Calculated properties

the gas-phase dissociative ionization e⁻ + TeMeCl → TeMe⁺ + Cl + 2 e⁻ was studied in ωB97M-V//ωB97X-D3(BJ) (remark: not checked against measurements), where its thermodynamic energy threshold E_thr at 0 K equals 10.97 eV.